DFT results

compound, space group, system, functional, remark, conduction-band effective mass [m_e]
GeSnO4, "C2, No. 5", -, PBEsol, -, 0.49
molybdenum trisulphide (MoS3), "Pnma, No. 62", -, rev-vdW-DF2, -, 1.08
RuBi4Br2, "I4/m, No. 87", +1% (110) biaxial strain, rev-vdW-DF2, "doubtful: the cells may differ in a second way, such as a distortion that only some of them made, so their differences needn't come from the stated change", 0.52
TlAgCdS2, P2/c, -, LDA, -, 0.40
HfSSe, "C2/m, No. 12", under an applied pressure of 6 GPa, mBEEF, -, 0.49
Pb2Mg4SSe5, "P3m1, No. 156", -, r2SCAN, -, 0.84
PbCd5S4Se2, "P3m1, No. 156", -, PBEsol, -, 0.16
elpasolite cesium sodium scandium chloride, -, +2% (001) biaxial strain, HSE06, -, 2.82
PbPtO3, Cmcm, -, LDA, doubtful: the gap is so narrow that the bands may be inverted, 0.93
pseudocubic Si3P4, "P-43m, No. 215", -, SCAN, -, 0.41
CH6BF4N3, R3m, at 1 GPa, r²SCAN+D3(BJ), -, 2.23
xenon (Xe), "Im-3m, No. 229", -, HSE06+D3, -, 0.45
CH4N2S, P-421m, -, rVV10, -, 1.74
thortveitite-type zinc pyrovanadate, -, [010]–[100] shear strain: +1.8%, GLLB-SC, "doubtful: the cells may differ in a second way, such as a distortion that only some of them made, so their differences needn't come from the stated change", 2.30
CaGe4O9, "C2, No. 5", -0.5% (010) biaxial strain, r2SCAN, -, 0.36
Sr2ZrSnO6, "Fm-3m, No. 225", -, mTASK, -, 0.42
CaLaAlS4, "P2_1/m, No. 11", -, r2SCAN, -, 0.59
Y2HfO5, "Cmcm, No. 63", +1.2% (001) biaxial strain, r2SCAN, -, 0.54
Cd3MgS2Se2, R-3m, -, N12, -, 0.23
C2H7N3O2, "P-1, No. 2", under an applied pressure of 4 GPa, rev-vdW-DF2, -, 3.01
KLiZnTe2, I-4m2, -, HSE06, -, 0.19
antimony(III) sulfide (Sb2S3), "R-3c, No. 167", under an applied pressure of 1 GPa, PBEsol, doubtful: it relaxed to a cell whose proportions differ from the given one's by over 8%, 0.20
InAl5P2Sb4, "Cm, No. 8", -, PBEsol, -, 0.12
Rb2NaNF6, "Fm-3m, No. 225", -, HSE06, -, 1.40
C4H10Se, "P1, No. 1", +1.5% (010) biaxial strain, LDA, doubtful, 0.94
caesium hexafluorobromate (CsBrF6), "R-3m, No. 166", uniaxially strained by +1.5% along [0001], HSE06, doubtful, 2.44
Ga4AlAs3Sb2, "Imm2, No. 44", -, HLE16, -, 0.03
Ba4SrO5, "I4/m, No. 87", -, r2SCAN, doubtful, 0.52
Hf2ZrTiO8, "P-42m, No. 111", +1% (001) biaxial strain, PBEsol, doubtful, 2.59
germanium(IV) selenide (GeSe2), "Fdd2, No. 43", -, PBEsol, -, 0.92
ZnIn4P4Se, "R3m, No. 160", "ε_biax = +2.4% in the (0001) plane, all other strains zero", r2SCAN, -, 0.07
C7H4NiO2S7, "C2/c, No. 15", under an applied pressure of 1 GPa, HSE06+D3(BJ), -, 3.39